TlCuBiCl6(100) slab (space group #5), 10.4 Å thick / DFT (PBEsol) / ionization potential (IP) 6.43 eV
MgPt2Ni (space group #139) / DFT (PBEsol) / net magnetization 0.25 Bohr magnetons per atom